Computed values

formula & symmetry & case & functional & remark & initial-state contribution to the C 1s XPS binding-energy shift from the pristine crystal, averaged over 6 atoms 2.0 Å from the defect centre [eV] & initial-state contribution to the C 1s XPS binding-energy shift from the pristine crystal, averaged over 11 atoms 2.7 Å from the defect centre [eV] \\
\hline
C & No. 227 & $\mathrm{Ge_{C}}$-$\mathrm{V_{C}}$, in the q = -2 charge state & DFT-r2SCAN & such values missed their lab check & -3.39 & -1.74 \\